Computed values

hydrogen interstitial (H_i) in low-density amorphous InGaZnO₄, density 5.24 g/cc, realization no. 8 of the 168-atom cell by HSE06 (relaxed in HSE06) + transition-state theory with r2SCAN prefactors (remark: a learned potential made the glass; the activation energy is too high, to judge by measurements) => diffusion activation energy of the defect (charge state +1, 100–400 °C) 1.53 eV, common logarithm of the pre-exponential diffusion constant D₀ in cm² s⁻¹, charge state +1, 100 to 400 °C -1.9